Na2ErYS4 [P2/m, monoclinic]
functional: DFT-r2SCAN
m_e*: 0.59 mₑ

Sr2Ca6Ir [Fm-3m, cubic]
functional: DFT-r2SCAN
interband part of Im ε(ω) at a photon energy of 0.5 eV: 69
interband part of Im ε(ω) at a photon energy of 0.75 eV: 34
interband part of Im ε(ω) at a photon energy of 1 eV: 24
interband part of Im ε(ω) at a photon energy of 1.25 eV: 16
interband part of Im ε(ω) at a photon energy of 1.5 eV: 8.2
interband part of Im ε(ω) at a photon energy of 2 eV: 5.9

Cu2GaSe3 [Cc, monoclinic]
functional: DFT-r2SCAN
average Bader volume of Cu: 14.7 Å^3
average Bader volume of Ga: 14.8 Å^3
average Bader volume of Se: 27.8 Å^3

ZrVCo2 [Pnma, orthorhombic]
functional: DFT-r2SCAN
average Bader volume of Zr: 13.6 Å^3
average Bader volume of V: 11.0 Å^3
average Bader volume of Co: 15.5 Å^3